* Co2FeZn (P4/mmm, #123): PET-OMat-S (machine-learned potential) elastic tensor component C44 126.2 GPa, polycrystalline Poisson's ratio ν (Hill average) 0.321, vL (polycrystal) 5.356 km s⁻¹, isotropic aggregate VS 2.750 km s⁻¹, θD from elastic constants 405.1 K
* V3Ag (Pm-3n, #223): DFT (PBEsol) elastic tensor component C44 42.51 GPa, largest local magnetic moment (spin contribution) 0.255 μB, polycrystalline Poisson's ratio ν (Hill average) 0.355, vL (polycrystal) 5.870 km s⁻¹, isotropic aggregate VS 2.784 km s⁻¹, θD from elastic constants 387.9 K
* Cs3RbN6Br2 (P4): PET-OMat-S (machine-learned potential) elastic tensor component C44 3.89 GPa, polycrystalline Poisson's ratio ν (Hill average) 0.276, vL (polycrystal) 2.613 km s⁻¹, isotropic aggregate VS 1.453 km s⁻¹, θD from elastic constants 158.1 K
* ordered Ba0.5Sr0.5CuZn (P-3m1, #164): DFT (PBEsol) elastic tensor component C44 13.77 GPa, direction-averaged Drude plasma frequency 4.674 eV, unscreened plasma energy in the basal plane 5.249 eV, ωp ∥ c 3.230 eV, ρ0λ averaged over transport directions 15.93 10⁻¹⁶ Ω m², ρ0λ within the basal plane 13.52 10⁻¹⁶ Ω m²
* YMo2B6 (P6/mmm): MACE-MPA-0 (machine-learned potential) elastic tensor component C44 165.8 GPa, polycrystalline Poisson's ratio ν (Hill average) 0.212, vL (polycrystal) 8.293 km s⁻¹, isotropic aggregate VS 5.016 km s⁻¹, θD from elastic constants 773.7 K
* LaZn2Sb (P4/mmm, #123): MACE-MPA-0 (machine-learned potential) elastic tensor component C44 26.91 GPa, polycrystalline Poisson's ratio ν (Hill average) 0.278, vL (polycrystal) 3.493 km s⁻¹, isotropic aggregate VS 1.937 km s⁻¹, θD from elastic constants 222.5 K
* Ca3Be2Cu2As4 (P-3m1, #164): PET-OMAD-S (machine-learned potential) elastic tensor component C44 36.53 GPa, polycrystalline Poisson's ratio ν (Hill average) 0.237, vL (polycrystal) 5.279 km s⁻¹, isotropic aggregate VS 3.099 km s⁻¹, θD from elastic constants 385.7 K
* YRuSi (P4/nmm, #129): PET-OMat-S (machine-learned potential) elastic tensor component C44 38.90 GPa, polycrystalline Poisson's ratio ν (Hill average) 0.268, vL (polycrystal) 5.220 km s⁻¹, isotropic aggregate VS 2.941 km s⁻¹, θD from elastic constants 362.8 K